O vacancy in the vicinity of the a-InGaZnO$_4$/a-SiO$_2$ interface (model no. 2), 0.5 Å into the amorphous InGaZnO4 from interface 2, total charge +1, reaction: H in the O vacancy → the vacancy + H on a nearby anion
functional: DFT-r2SCAN
remark: one path at one site in one model; may include a change elsewhere in the stack; not checked against measurements
forward barrier: 1.06 eV
reverse barrier: 0.37 eV
reaction energy (final less initial state): 0.69 eV

gas-phase dissociative ionization e⁻ + Mg(NH2)(OtBu) → Mg(OtBu)⁺ (rearranged) + NH2 + 2 e⁻
functional: B2GP-PLYP-D3(BJ)//ωB97X-D3(BJ)
remark: not checked against measurements
thermochemical threshold energy at 0 K: 10.62 eV

the gas-phase reaction TeEtCl → TeCl + Et
functional: CCSD(T)//PBE0-D3(BJ)
remark: spin-orbit coupling is treated only roughly
bond dissociation enthalpy at 298 K: 218.9 kJ/mol

the reaction Ni(acac)* → Ni(CH3C(O)CHC(CH2)O)* + H* on Ni(111), acac: acetylacetonate
functional: rev-vdW-DF2
remark: this method puts whole depositions too far uphill
reaction energy (each species adsorbed separately): -0.26 eV

3C-silicon carbide (F-43m, no. 216), vacancy-assisted diffusion of substitutional N on C sites, path: the lowest for long-range travel, charge +2
functional: DFT-r2SCAN
remark: a rival form or path lies close; the pair may not be bound; not checked against measurements
lowest principal value of the saddle's elastic dipole less the ground state's orientation average (positive if it expands the crystal): -12.3 eV
middle principal value of the saddle's elastic dipole less the ground state's orientation average (positive if it expands the crystal): -4.7 eV
highest principal value of the saddle's elastic dipole less the ground state's orientation average (positive if it expands the crystal): 26.1 eV

amorphous HfO$_2$ surface with an OH density of 6.7 nm⁻², reaction [C6H6N]* + HfCp2Cl2 → Cl* + [C6H6N]Hf(C5H5)2Cl (HfCp2Cl2 = dichlorobis(cyclopentadienyl)hafnium) at a full inhibitor layer of aniline (bound by aniline + OH* → C6H6N* + H2O; 4.2 per nm²), less one molecule per cell,, lateral cell area: 1.19 nm²
functional: HSE06-D3(BJ)//r²SCAN+rVV10
remark: not checked against measurements; one patch of a glass that a learned potential made
reaction energy (from the separated reactants to the adsorbed products): -0.97 eV
reaction energy (from the separated reactants to the separated products): 0.45 eV

formation of the CH$_3$CHCH⁺/H⁻ ion pair (cation rearranged) in electron collisions with free C$_3$H$_6$ molecules, parent molecule: propene
functional: B2GP-PLYP-D3(BJ)//ωB97X-D3(BJ)
remark: not checked against measurements
thermochemical threshold energy at 0 K: 11.46 eV

GaAs (F-43m) with Cd on 1.56% of the Ga sites (3.4×10²⁰ cm⁻³), periodic array of neutral dopants, at the undoped r2SCAN lattice, no spin-orbit coupling
functional: LAK on r²SCAN geometries
remark: not checked against measurements
dopant scattering potential for holes (rms matrix element times cell volume, between states 0.48 Å⁻¹ apart and 0.20 eV from the band edge): 61 eV Å³